{"formula": "Mg2Cu3Si", "sg": "P63/mmc, No. 194", "case": "r2SCAN structure", "xc": "LAK + Boltzmann transport with a constant mean free path", "remark": "the same calculation in r2SCAN missed its lab check; so anisotropic that a polycrystal's value can lie far from the mean", "apparent carrier conc. n_Hall at 295 K (from magnitude of avg. RH) [×10²² cm⁻³]": 4.51, "Hall-effect mobility at 295 K per nm of carrier mean free path [cm2/V·s]": 0.946}